Calculated properties

We ran RPBE//r²SCAN+rVV10 on the reaction O-Al(iBu)2* → O-AlH(iBu)* + Me2C=CH2 (β-hydride elimination; following O-H* + Al(iBu)3 → O-Al(iBu)2* + isobutane; the grafted Al is bonded to one O and one OH of the surface) on low-cristobalite SiO2(101) carrying 4.9 single (Q³) SiOH groups per 100 Å² (A_cell = 1.63 nm²) (remark: not checked against measurements; a higher saddle may lie on the way) and found that its barrier height ΔE‡ is 1.62 eV and its ΔE‡_rev (adsorbed products → TS) is 0.59 eV.
We ran B2GP-PLYP-D3(BJ)//ωB97X-D3(BJ) on the gas-phase dissociative ionization e⁻ + Mn(EtCp)(OH) → Mn(OH)⁺ + EtCp + 2 e⁻ (remark: not checked against measurements) and found that its thermodynamic energy threshold E_thr at 0 K is 10.69 eV.
When gaseous RhCp(vtms)(CO) (name: carbonyl(cyclopentadienyl)(vinyltrimethylsilane)rhodium) is calculated with binary-encounter-Bethe (BEB) theory on G0W0 levels//ωB97X-D3(BJ) (remark: not checked against measurements), the Maxwell-averaged electron ionisation rate coefficient ⟨σv⟩ at Te = 2 eV is 1.7e-15 m³/s, the Maxwell-averaged electron ionisation rate coefficient ⟨σv⟩ at Te = 3 eV is 1.1e-14 m³/s, the Maxwell-averaged electron ionisation rate coefficient ⟨σv⟩ at Te = 5 eV is 6.3e-14 m³/s and the Maxwell-averaged electron ionisation rate coefficient ⟨σv⟩ at Te = 10 eV is 3e-13 m³/s.
We ran PBE0-D3(BJ)/SMD//B3LYP-D4 on the aqueous cleavage of the Si-C bond of Si(OH)-CH2 at a corner of the cage Si4(CH2)6, whose other corners bear H (a cluster model of SiC) by water (dissociative (D) path, 3 added explicit waters, pure H2O) (remark: this method missed its lab check; the change with temperature is unreliable) and found that its log10 of the Eyring rate constant per bond (s⁻¹) in pure water at 80 °C is -17.4 and its log10 of the Eyring rate constant per bond (s⁻¹) in pure water at 160 °C is -13.5.
When a near-interface V_Ga at SiO2/GaN(1-100) (depth 6.2 Å in GaN from interface 2, 4 N nearest neighbours) is calculated with HISS (remark: one site in one model; the same calculation in HSE06 missed its lab check), the effective correlation energy U (negative for negative-U behavior), charge state -1 is 0.77 eV and the effective correlation energy U (negative for negative-U behavior), charge state -2 is 0.47 eV.
When the cleavage of the Si–Ge bond by aqueous HF2⁻ in the SiH2(GeH3)-GeH3 cluster model of SiGe (1 M etchant, 6 more waters treated explicitly, associative channel) is calculated with ωB97M-V/C-PCM//B3LYP-D4 (remark: this method missed its lab check; no saddle was found, so a constrained structure stands in for it), the Gibbs energy at 25 °C of the second transition state, where the silicon–germanium bond breaks, referenced to infinitely separated reactants is 92.0 kJ/mol and the ΔG(25 °C) for separated reactants → TS3 (H transfer accompanying Si–F formation) is 87.1 kJ/mol.
When an O atom (bonded to 2 In and 1 Ga; 3.68 Å from the defect) at an O vacancy holding two H (charge +2; as one H on metal and a hydroxyl; the missing O was bonded to 2 In and 1 Ga; nearest metals Ga at 1.9 Å, In at 2.2 Å, In at 2.2 Å, In at 3.4 Å and In at 3.7 Å) in a-In-Ga-O (cation ratio In:Ga = 2:1) is calculated with LAK on r²SCAN geometries (remark: such values missed their lab check; a learned potential made the glass), the ¹⁷O quadrupole coupling C_Q (eQV_zz/h) is 5.39 MHz.
When thermal ALD of Ru on Ru(0001) from Ru(hfac)2(CO)2, then HI, then H2 (doses: 10 Pa for 2 s then 100 Pa for 10 s then 100 Pa for 10 s, with 5 s purges, hfac: hexafluoroacetylacetonate) is calculated with a mean-field microkinetic model on r²SCAN+rVV10//rev-vdW-DF2 (worse than guessing on published processes) (remark: this model missed its lab check; the model has no sink for the precursor's carbon, so any that stays limits growth; no sign that the precursor is stable), the upper bound of the ALD temperature window, 50–400 °C scan is 400 °C.
We ran LAK on r²SCAN geometries on an H atom (neighbours In at 1.77 Å (which has 5 O); nearest O at 2.47 and 2.50 Å) at an O vacancy with one H 2.6 Å away (charge -1; as H on metal; the missing O was bonded to 3 In; the metals nearest to the vacant site are In at 1.7 Å, In at 1.8 Å, In at 2.3 Å, In at 3.1 Å and Ga at 3.4 Å) in amorphous InGaZnO_x (In/Ga/Zn molar ratio 2/1/1) (remark: such values missed their lab check, which had only other elements; a learned potential made the glass; it may ionize in a larger cell; metals trap two of the electrons, and in HSE06 such forms are almost never as stable as charge +1) and found that its C_Q(²H) is 0.052 MHz and its η (EFG) is 0.16.
We ran RPBE + transition-state theory with a kT/h prefactor on a Si dangling bond (backed by two Si and one Ge, a model of the Pb1 centre) near the interface of SiO2/Si0.5Ge0.5(001) strained to Si (1.0 Å into the Si0.5Ge0.5 from interface 1, total charge 0, reaction: Si• + HF → Si-F + H) (remark: one path at one site in one model; a route with other bond changes is lower; the released atom ends up bonded, not free; not checked against measurements) and found that its log10(kf/s⁻¹) with zero-point energy correction at 125 °C is -7.3, its log10(kf/s⁻¹) with zero-point energy correction at 400 °C is 1.2, its log10(k_reverse [s⁻¹]) at 125 °C, incl. ZPE is -3.8 and its log10(k_reverse [s⁻¹]) at 400 °C, incl. ZPE is 3.2.
When w-ZnO:Co with Co at 8.33% of cation sites (fully relaxed, one Zn44Co4O48 SQS, uniform switching through the layered hexagonal (P6_3/mmc) structure) is calculated with HSE06 on r²SCAN+rVV10 geometries (remark: not checked against measurements; a structure has almost no gap, so the k-mesh may be too coarse), the switching barrier Eb is 133.7 meV per formula unit.
When an ordered monolayer of the carboxylic acid C12H24O2 (R-COOH → RCOO* + ½ H2, R = undecyl) on bare Au(111) (3.92 molecules per nm², 2 per cell) is calculated with optB88-vdW on rev-vdW-DF2 geometries (remark: not checked against measurements; without the herringbone reconstruction), the per-molecule reaction energy ΔEr (from the uncoated surface and gaseous reactant, ΔEr < 0 favorable) is -0.98 eV.